With HSE12s, we obtain for Na2AuCoO4 [Cm] (-0.75% biaxial strain in the (100) plane) a theoretical band gap of 4.0 eV.
Calculations on InHg<sub>2</sub>AgS<sub>4</sub> [I-42m] (under uniaxial strain of +3% in the [001] direction) with GGA-PBEsol yield a theoretical band gap of 0.0 eV.